DFT results

Task: estimate the mBEEF result for niobium oxide (Nb₂O₅) (space group No. 43) (remark: doubtful: it includes the strain energy of another functional's geometry).
Answer: ΔEf -2.78 eV/atom
As measured, Nb2O5 (phase not stated) has a formation enthalpy of -1903.3 kJ/mol, or -2.8181 eV/atom.